Simulation summary

Calculations on the etch step (*Si)2SiH2 + H(g) → (*Si)SiH3 + *Si• (H• breaking the Si-Si back bond; once the site has reacted with 1 H2) on dimer-reconstructed Si(100)-(2×1) surface with each dimer atom capped by one H (periodic surface cell, 1.18 nm² in area) with r2SCAN+rVV10 yield a bond distance of the new Si–H bond in the final state of 1.49 Å.

With r2SCAN ΔSCF on r2SCAN+rVV10 geometries, we obtain for a P atom (in a molecule with no bond to the surface; bonded to 3 O and C) of intact adsorbed BuPO3H2 on CH3-functionalized a-SiO2 with 4.1 Si-CH3 sites per nm² (surface concentration Γ = 0.69 nm⁻²) (remark: not checked against measurements; one small patch, and a learned potential made the glass) a core-level P 2p3/2 binding-energy shift (relative to P bonded to 3 O and C in gaseous BuPO3H2) of -1.28 eV, an initial-state part of the P 2p3/2 shift (relative to P bonded to 3 O and C in gaseous BuPO3H2) of -0.43 eV and a final-state (screening) part of the P 2p3/2 shift (relative to P bonded to 3 O and C in gaseous BuPO3H2) of -0.85 eV.

Calculations on the gas-phase reaction Al(CH3CH(CH2)CH3)2I → Al(CH3CH(CH2)CH3)(CH3CHCH2)I + CH3 with a collision-limit estimate on CCSD(T)//PBE0-D3(BJ) with Lindemann falloff (remark: not checked against measurements) yield an upper-limit log10 k (k in s⁻¹) at 300 °C with 100 Pa of N2 as bath gas of -10.2.

Calculations on gaseous TeI4 (name: tellurium tetraiodide) with ωB97M-V//ωB97X-D3(BJ) yield an I 5p character of the excess-electron orbital in the relaxed anion of 60 %, a Te 5p character of the excess-electron orbital in the relaxed anion of 32 %, a Te 5s character of the excess-electron orbital in the relaxed anion of 7 % and an RMS radius of the excess-electron orbital in the relaxed anion of 2.7 Å.

With PBE0-D3(BJ)//ωB97X-D3(BJ), we obtain for the gas-phase dissociative electron attachment e⁻ + Mo(OEt) → Mo⁻ + OEt (remark: not checked against measurements; a structure keeps a stray imaginary mode) a 0 K thermochemical limit for the reaction of 2.51 eV.

Calculations on Si(CH3)3(OC(CF3)(CHC(CF3)(O)))* dissociation to CH3* + Si(CH3)2(OC(CF3)(CHC(CF3)(O)))* on the (0001) facet of ruthenium with rev-vdW-DF2 yield a Si-C bond length in the transition state (breaking bond) of 2.01 Å, an abs(ν_imag) at the TS, rigid slab of 192 1/cm, a q_Bader(ads) at the TS of -1.06 e and a zero-point energy correction to the forward activation energy of -0.04 eV.

Calculations on the reaction O(surface) + 2 HF(g) → 2 F(surface) + H2O(g) on initially clean w-ZnO(10-10) after exchanging 1.5 O per nm² for 2 F each (periodic surface cell, 1.34 nm² in area) with r2SCAN+rVV10 (remark: not checked against measurements) yield an average ΔE of reaction over the coverage range from zero to the present coverage of -1.75 eV and an average reaction energy from 0.7 per nm² to this coverage of -1.80 eV.

With r2SCAN+rVV10, we obtain for an inhibitor layer of butylphosphonic acid (bound by BuPO3H2 → PC4H10O3* + ½ H2) on W (110), bare (grafting density 0.7 molecules/nm², 1.48 nm² simulation cell) a ⟨d(O–W)⟩ for bonds to the surface of 2.19 Å, an average Bader charge on each molecule's largest adsorbed fragment of -0.74 e and a change in the surface-normal dipole moment per cell compared with the uninhibited surface, positive if its positive end is on the vacuum side of 0.65 e Å.

Calculations on substitutional N at the S site in a freestanding 2H-MoS2 monolayer under a tensile biaxial strain of 4% with r2SCAN+rVV10 (remark: a lower bound, as the guest's own compounds aren't counted; not checked against measurements) yield a formation energy of the neutral defect under Mo-rich conditions, with μ_N referenced to N2 gas of 0.83 eV and a formation energy of the neutral defect under S-rich conditions, with μ_N referenced to N2 gas of 2.14 eV.

With r2SCAN meta-GGA, we obtain for an In atom (bonded to 5 O; 3.21 Å from the defect) at an O vacancy (charge +2; the missing O was bonded to 4 In; nearest metals In at 2.4 Å, In at 2.5 Å, In at 2.6 Å, In at 3.1 Å and In at 3.2 Å) in In-Ga-O in the amorphous phase (In:Ga at. ratio 3:1) (remark: not checked against measurements; a learned potential made the glass; includes a lasting rearrangement of the glass; without the cell's charged background, about 0.2 eV higher per unit of positive charge; with the core hole its sign may differ) an initial-state In 1s binding energy relative to the average for indium in the defect-free film of 0.05 eV and a change in the atom's initial-state In 1s binding energy on introducing the defect of 0.02 eV.

Calculations on wurtzite AlN with Mg on 8.33% of the cation sites and Ti on 8.33% of the cation sites ((0001) film at +2% biaxial strain, one quasi-random Al40Mg4Ti4N48 cell) with DFT (PBEsol) (remark: not checked against measurements) yield a lattice parameter a of 3.219 Å and a unit-cell edge c of 4.896 Å.

With binary-encounter-Bethe (BEB) theory on Hartree-Fock orbitals with an ωB97M-V threshold, we obtain for gaseous ZrCl2(OH)2 (name: dichlorodihydroxozirconium) (remark: not checked against measurements; Hartree-Fock's electronic state may differ from DFT's) an electron-impact total ionization cross section (TICS) at 100 eV of 12.9 Å², an electron-impact total ionization cross section (TICS) at 200 eV of 10.5 Å², an electron-impact total ionization cross section (TICS) at 500 eV of 6.28 Å² and an electron-impact total ionization cross section (TICS) at 1000 eV of 3.84 Å².

With rev-vdW-DF2, we obtain for one Cl dopant at a first-layer Ta lattice site of the Ta(110) slab (Cl moves off-site on relaxation) a perpendicular height of chlorine measured from the outermost atoms of the clean surface of 1.50 Å, a distance of Cl from the ideal lattice position of 2.07 Å, a distance from the chlorine atom to its nearest tantalum neighbor of 2.51 Å, an atoms-in-molecules (AIM) charge of chlorine of -0.71 e and a largest shift in a host atom's position of 0.20 Å.

With r2SCAN on r2SCAN+rVV10 geometries, we obtain for the reaction Si-O + H2 → Si-H + H-O of one molecule with one Si-O bond in H-containing amorphous SiOCN (11 at.% H, simulated as Si40O40N18C10H14) (at one 1.68 Å bond picked for a low transition state, with the attacked Si bonded to 2 O, 1 N and 1 C, and the leaving O to 2 Si at an angle of 153° to the bond) (remark: barely checked against measurements; the glass is a bond-switching model; probably about 0.2 eV too low, to judge by coupled cluster on molecules) a barrier height ΔE‡ relative to the infinitely separated molecule and glass of 1.80 eV and an energy barrier relative to the most stable pre-reaction complex at the bond of 1.83 eV.

With r2SCAN meta-GGA, we obtain for a pair made of germanium at the aluminum position and a hydrogen interstitial defect in 2H-aluminum nitride (most favourable atomic arrangement for each defect charge) (remark: the pair may not be bound; not checked against measurements) an Ω_rel for q = +2 with EF at the valence-band maximum of 6.8 Å^3, a relaxation volume in charge state +2 with the Fermi level at the conduction band minimum of 20.3 Å^3, a strain derivative of the defect formation energy, dE_f/dε, for biaxial tension in the (001) plane, q = +2, EF at the VBM of 91 meV/% and a strain derivative of the defect formation energy under uniaxial tension along [100], charge state +2, Fermi level at the VBM of 33 meV/%.

Calculations on bilayer 3R-WSe2 with stacking sequence AbA-BcB from bottom to top (sites labeled bottom to top, uppercase for anions, external vertical electric field D/ε0, upward taken as positive, frozen geometry) with HSE06 on r2SCAN+rVV10 geometries (remark: not checked against measurements) yield a calculated band gap Eg under a -2 V/nm external electric field of 1.848 eV, a calculated band gap Eg under a 0 V/nm external electric field of 1.929 eV and a calculated band gap Eg under a 2 V/nm external electric field of 1.756 eV.